PBEsol run on Co [Fm-3m], Mo on Co's site finished: site-projected magnetic moment at the solute, μ_solute = -0.5 μB, defect-induced change in total magnetic moment = -6.3 μB